First-principles data

1. HF-induced splitting of SiF3-OSiH3 (SiO2 model cluster) at its Si–O bond under aqueous conditions, explicit solvation by 4 further H2O, 1 mol dm⁻³ etchant, by an associative mechanism: PBE0-D3(BJ)/SMD//B3LYP-D4 (remark: this method missed its lab check) Gibbs energy barrier at 25 °C (largest rise from the reactants or any minimum reached first) 28.4 kJ/mol, log10 of the Eyring rate per bond in s⁻¹ (25 °C, 1 mol/L of etchant) 7.8
2. the aqueous cleavage of the Si-Cl bond of Si(SiH3)3-Cl (a cluster model of silicon after a halogen's etch) by OH⁻, 6 further explicit waters, etchant at 1 mol/L, direct path with no adduct: r²SCAN-D4/SMD//B3LYP-D4 (remark: this method missed its lab check; rough, as its top isn't a saddle) Gibbs energy barrier at 25 °C (largest rise from the reactants or any minimum reached first) 30.6 kJ/mol, log10 of the Eyring rate per bond in s⁻¹ (25 °C, 1 mol/L of etchant) 7.4
3. Si–O bond cleavage in Si(OSiH3)F2-OSiH3 (a cluster model of SiO2) by HF2⁻ in aqueous solution, +1 explicit H₂O, etchant 1 mol/L, alternative associative pathway (not the lowest-barrier one found): PBE0-D3(BJ)/SMD//B3LYP-D4 (remark: this method missed its lab check; with so few waters the barrier may be far off) Gibbs energy barrier at 25 °C (largest rise from the reactants or any minimum reached first) 53.1 kJ/mol
4. the aqueous cleavage of the Si-N bond of Si(CH3)(NH2)2-NHSiH3 (a cluster model of SiCN) by water (helped by NH3), 3 further explicit waters, etchant at 1 mol/L, an alternative to the lowest path found, associative path: ωB97M-V/C-PCM//B3LYP-D4 (remark: this method missed its lab check; ωB97M-V's Si-N barriers are far below those from measured etch rates) Gibbs energy barrier at 25 °C (largest rise from the reactants or any minimum reached first) 93.6 kJ/mol
5. the aqueous cleavage of the Si-Si bond of Si(OH)3-SiH2SiH3 (a cluster model of silicon) by water, 3 further explicit waters, in pure water, associative path: ωB97M-V/C-PCM//B3LYP-D4 (remark: this method missed its lab check) Gibbs energy barrier at 25 °C (largest rise from the reactants or any minimum reached first) 96.8 kJ/mol, log10 of the Eyring rate per bond in s⁻¹ (25 °C, in pure water) -4.2
6. aqueous-phase Si–N bond breaking by H3PO4 in silicon nitride modeled by the SiF3-NHSi(NH2)3 cluster, 1 M etchant plus 3 more explicit water molecules, associative channel, second alternative to the lowest channel identified: PBE0-D3(BJ)/SMD//B3LYP-D4 (remark: this method missed its lab check; ωB97M-V's Si-N barriers are far below those from measured etch rates) Gibbs energy barrier at 25 °C (largest rise from the reactants or any minimum reached first) 44.7 kJ/mol
7. rupture by the aqueous HF2⁻ anion of the silicon-silicon bond in the Si(OSiH3)(SiH3)2-SiH3 cluster used to model silicon covered by its native oxide, explicit solvation by 3 further H2O, 1 mol dm⁻³ etchant, by an associative mechanism: r²SCAN-D4/SMD//B3LYP-D4 (remark: this method missed its lab check) Gibbs energy barrier at 25 °C (largest rise from the reactants or any minimum reached first) 79.5 kJ/mol, log10 of the Eyring rate per bond in s⁻¹ (25 °C, 1 mol/L of etchant) -1.1
8. H3O⁺-assisted cleavage of the Ge–O bond by HF in water for the Ge(OH)-OGeOH cluster model of GeO, associative mechanism, 3 additional explicit waters, preformed etchant complex at 1 mol/L: r²SCAN-D4/SMD//B3LYP-D4 (remark: this method missed its lab check) Gibbs energy barrier at 25 °C (largest rise from the reactants or any minimum reached first) 28.7 kJ/mol, log10 of the Eyring rate per bond in s⁻¹ (25 °C, 1 mol/L of preassociated etchant) 7.8
9. Si-O acid hydrolysis step in wet etching of Ti silicate with aqueous H3O⁺ (cluster model Si(OH)3-OTi(OH)3), microsolvated by 3 extra waters, 1 mol/L etchant, associative route, not the most favorable path found: ωB97M-V/SMD//B3LYP-D4 (remark: this method missed its lab check; the metal has fewer neighbors than in many solids, so may react far more easily than its film; the metal may hold too few waters; forms with a further bridge, which can be much lower, were left out) Gibbs energy barrier at 25 °C (largest rise from the reactants or any minimum reached first) 59.2 kJ/mol
10. reaction in water of the HF2⁻ anion with the silicon nitride model compound SiF3-N(SiH3)2 to break the Si–N bond, microsolvated by 4 extra waters, 1 mol/L etchant, associative route, not the most favorable path found: PBE0-D3(BJ)/SMD//B3LYP-D4 (remark: this method missed its lab check; ωB97M-V's Si-N barriers are far below those from measured etch rates) Gibbs energy barrier at 25 °C (largest rise from the reactants or any minimum reached first) 36.9 kJ/mol
11. H3PO4-induced splitting of Zn(OH)(H2O)2-TeH (ZnTe model cluster) at its Zn–Te bond under aqueous conditions, 3 additional explicit water molecules, 1 M etchant, pathway in which the metal first binds the incoming group: LC-ωPBE-D3(BJ)/SMD//B3LYP-D4 (remark: this method missed its lab check; the metal has fewer neighbors than in many solids, so may react far more easily than its film; the metal may hold too few waters; ωB97M-V's barriers on metals are below measured ones) Gibbs energy barrier at 25 °C (largest rise from the reactants or any minimum reached first) 45.0 kJ/mol, log10 of the Eyring rate per bond in s⁻¹ (25 °C, 1 mol/L of etchant) 4.9
12. the aqueous cleavage of the Ge-O bond of Ge(OH)3-OGe(OH)3 (a cluster model of GeO2) by H3PO4, 1 further explicit water, etchant at 1 mol/L, an alternative to the lowest path found, associative path: ωB97M-V/C-PCM//B3LYP-D4 (remark: this method missed its lab check) Gibbs energy barrier at 25 °C (largest rise from the reactants or any minimum reached first) 40.5 kJ/mol
13. the aqueous cleavage of the Si-Si bond of SiH3-SiH3 (a cluster model of silicon) by water, 4 further explicit waters, in pure water, an alternative to the lowest path found, direct path with no adduct: r²SCAN-D4/SMD//B3LYP-D4 (remark: this method missed its lab check) Gibbs energy barrier at 25 °C (largest rise from the reactants or any minimum reached first) 125.0 kJ/mol
14. aqueous-phase Si–N bond breaking by NH3 in silicon nitride modeled by the Si(NH2)3-NH2 cluster, explicit solvation by 3 further H2O, 1 mol dm⁻³ etchant, by an associative mechanism: ωB97M-V/C-PCM//B3LYP-D4 (remark: this method missed its lab check; ωB97M-V's Si-N barriers are far below those from measured etch rates) Gibbs energy barrier at 25 °C (largest rise from the reactants or any minimum reached first) 87.5 kJ/mol, log10 of the Eyring rate per bond in s⁻¹ (25 °C, 1 mol/L of etchant) -2.5
15. Ge–Si bond cleavage in Ge(SiH3)2(OH)-SiH3 (a cluster model of SiGe) by NH2O⁻ in aqueous solution, 3 extra explicit H2O, [etchant] = 1 M, direct, adduct-free alternative to the lowest pathway found: r²SCAN-D4/SMD//B3LYP-D4 (remark: this method missed its lab check; ωB97M-V's barriers for Ge and SiGe are far above those from measured etch rates) Gibbs energy barrier at 25 °C (largest rise from the reactants or any minimum reached first) 93.5 kJ/mol
16. SiGe oxide etching by OH⁻(aq) (cluster Ge(OH)3-OSiH3, Ge-O bond broken), no additional explicit waters, 1 M etchant, associative pathway: PBE0-D3(BJ)/SMD//B3LYP-D4 (remark: this method missed its lab check; with so few waters the barrier may be far off) Gibbs energy barrier at 25 °C (largest rise from the reactants or any minimum reached first) 44.7 kJ/mol, log10 of the Eyring rate per bond in s⁻¹ (25 °C, 1 mol/L of etchant) 5.0
17. Si–Si bond rupture in aqueous medium with HF2⁻ as the etching species (silicon represented by the cluster SiF3–SiH(SiH3)2), explicit solvation by 3 further H2O, 1 mol dm⁻³ etchant, by an associative mechanism: r²SCAN-D4/SMD//B3LYP-D4 (remark: this method missed its lab check) Gibbs energy barrier at 25 °C (largest rise from the reactants or any minimum reached first) 39.6 kJ/mol, log10 of the Eyring rate per bond in s⁻¹ (25 °C, 1 mol/L of etchant) 5.9
18. Ge-Ge bond cleavage in GeH2(GeH3)-GeH3 (a cluster model of germanium) by HF2⁻ in aqueous solution, with 1 more explicit water and 1 M etchant, direct path bypassing any adduct: PBE0-D3(BJ)/SMD//B3LYP-D4 (remark: this method missed its lab check; a lower path may exist; with so few waters the barrier may be far off; ωB97M-V's barriers for Ge and SiGe are far above those from measured etch rates) Gibbs energy barrier at 25 °C (largest rise from the reactants or any minimum reached first) 151.4 kJ/mol, log10 of the Eyring rate per bond in s⁻¹ (25 °C, 1 mol/L of etchant) -13.7
19. aqueous Ge(SiH3)3-OH + F⁻ reaction (Ge–O cleavage, SiGe cluster model), explicit solvation by 3 further H2O, 1 mol dm⁻³ etchant, by an associative mechanism: LC-ωPBE-D3(BJ)/SMD//B3LYP-D4 (remark: this method missed its lab check; rough, as its top isn't a saddle) Gibbs energy barrier at 25 °C (largest rise from the reactants or any minimum reached first) 88.1 kJ/mol, log10 of the Eyring rate per bond in s⁻¹ (25 °C, 1 mol/L of etchant) -2.6
20. aqueous cleavage of the Si-O bond of Si(OH)-O at a corner of the cube Si8O12, whose other corners bear H (a cluster model of SiO2) by HF with H3O⁺, 3 additional explicit water molecules, 1 M preassociated etchant, alternative associative pathway, not the lowest path found: r²SCAN-D4/SMD//B3LYP-D4 (remark: this method missed its lab check) Gibbs energy barrier at 25 °C (largest rise from the reactants or any minimum reached first) 72.0 kJ/mol
21. the aqueous oxidation of the Si-Si bond of Si(OH)3-SiH2CH3 (a cluster model of carbon-doped silicon) by peracetic acid, 3 further explicit waters, etchant at 1 mol/L, multistep oxidation: PBE0-D3(BJ)/SMD//B3LYP-D4 (remark: this method missed its lab check) Gibbs energy barrier at 25 °C (largest rise from the reactants or any minimum reached first) 72.4 kJ/mol, log10 of the Eyring rate per bond in s⁻¹ (25 °C, 1 mol/L of etchant) 0.1
22. neutral Si–N hydrolysis of Si(OH)3-NHSiH3 (Si3N4 cluster model) in water, microsolvated by 2 additional waters, in pure water, associative channel, not the lowest located: LC-ωPBE-D3(BJ)/SMD//B3LYP-D4 (remark: this method missed its lab check; ωB97M-V's Si-N barriers are far below those from measured etch rates) Gibbs energy barrier at 25 °C (largest rise from the reactants or any minimum reached first) 100.6 kJ/mol
23. bond-breaking attack by two HF on the Si–C bond of the low-k SiOCH model cluster Si(OH)F2–CH3 in water, 3 additional explicit water molecules, 1 M preassociated etchant, alternative associative pathway, not the lowest path found: ωB97M-V/SMD//B3LYP-D4 (remark: this method missed its lab check) Gibbs energy barrier at 25 °C (largest rise from the reactants or any minimum reached first) 148.1 kJ/mol
24. SiH2(SiH3)-H + H2O2 + F⁻ reaction in water oxidizing the Si-H bond (silicon cluster model), 3 additional explicit water molecules, 1 M preassociated etchant, stepwise oxidation: ωB97M-V/SMD//B3LYP-D4 (remark: this method missed its lab check) Gibbs energy barrier at 25 °C (largest rise from the reactants or any minimum reached first) 126.5 kJ/mol, log10 of the Eyring rate per bond in s⁻¹ (25 °C, 1 mol/L of preassociated etchant) -9.4
25. reaction Si(C2H5)(CH3)2-OSiH3 + OH⁻ (aqueous Si–O cleavage, cluster model for silylated oxides or low-k films), explicit solvation by 3 further H2O, 1 mol dm⁻³ etchant, by an associative mechanism: ωB97M-V/SMD//B3LYP-D4 (remark: this method missed its lab check) Gibbs energy barrier at 25 °C (largest rise from the reactants or any minimum reached first) 70.1 kJ/mol, log10 of the Eyring rate per bond in s⁻¹ (25 °C, 1 mol/L of etchant) 0.5, log10 of the second-order Eyring rate constant per bond in L mol⁻¹ s⁻¹ (25 °C, dilute limit) 0.5
26. aqueous Si(OH)2F-OSiH3 + F⁻ reaction (Si–O cleavage, SiO2 cluster model), 1 explicit waters beyond the reactants, c(etchant) = 1 mol/L, associative: DLPNO-CCSD(T)/CBS//B3LYP-D4 plus ωB97M-V/SMD solvation (remark: this method missed its lab check; with so few waters the barrier may be far off) Gibbs energy barrier at 25 °C (largest rise from the reactants or any minimum reached first) 63.9 kJ/mol, log10 of the Eyring rate per bond in s⁻¹ (25 °C, 1 mol/L of etchant) 1.6
27. aqueous cleavage of the Si-O bond of Si(OH)-O at a corner of the cube Si8O12, whose other corners bear H (a cluster model of SiO2) by water (helped by H3PO4), 3 extra explicit H2O, [etchant] = 1 M, direct, adduct-free alternative to the lowest pathway found: r²SCAN-D4/SMD//B3LYP-D4 (remark: this method missed its lab check) Gibbs energy barrier at 25 °C (largest rise from the reactants or any minimum reached first) 87.7 kJ/mol
28. aqueous cleavage of the Si-O bond of Si(OH)3-OGe(OH)3 (a cluster model of SiGe's oxide) by HF with H3PO4, associative mechanism, 3 additional explicit waters, preformed etchant complex at 1 mol/L: ωB97M-V/C-PCM//B3LYP-D4 (remark: this method missed its lab check) Gibbs energy barrier at 25 °C (largest rise from the reactants or any minimum reached first) 75.0 kJ/mol, log10 of the Eyring rate per bond in s⁻¹ (25 °C, 1 mol/L of preassociated etchant) -0.3
29. aqueous cleavage of the Si-O bond of Si(OH)F2-OH by F⁻ with NH4⁺, 3 additional explicit water molecules, 1 M preassociated etchant, alternative associative pathway, not the lowest path found: r²SCAN-D4/SMD//B3LYP-D4 (remark: this method missed its lab check) Gibbs energy barrier at 25 °C (largest rise from the reactants or any minimum reached first) 55.1 kJ/mol
30. Si–Si bond rupture in aqueous medium with HF2⁻ as the etching species (silicon represented by the cluster Si(SiH3)F2–SiH3), explicit solvation by 4 further H2O, 1 mol dm⁻³ etchant, by an associative mechanism: r²SCAN-D4/SMD//B3LYP-D4 (remark: this method missed its lab check) Gibbs energy barrier at 25 °C (largest rise from the reactants or any minimum reached first) 45.0 kJ/mol, log10 of the Eyring rate per bond in s⁻¹ (25 °C, 1 mol/L of etchant) 4.9
31. the aqueous cleavage of the Ge-O bond of GeH(SiH3)2-OH (a cluster model of SiGe) by H2O2 (keeping its O-O bond), 3 further explicit waters, etchant at 1 mol/L, direct path with no adduct: r²SCAN-D4/SMD//B3LYP-D4 (remark: this method missed its lab check) Gibbs energy barrier at 25 °C (largest rise from the reactants or any minimum reached first) 67.2 kJ/mol, log10 of the Eyring rate per bond in s⁻¹ (25 °C, 1 mol/L of etchant) 1.0
32. the aqueous oxidation of the Ge-Si bond of GeH(SiH3)2-SiH3 (a cluster model of SiGe) by H2O2 with F⁻, 3 further explicit waters, etchant at 1 mol/L, its parts already together, an alternative to the lowest path found, multistep oxidation: ωB97M-V/C-PCM//B3LYP-D4 (remark: this method missed its lab check; rough, as a constrained structure stands in for a saddle; ωB97M-V's barriers for Ge and SiGe are far above those from measured etch rates) Gibbs energy barrier at 25 °C (largest rise from the reactants or any minimum reached first) 98.2 kJ/mol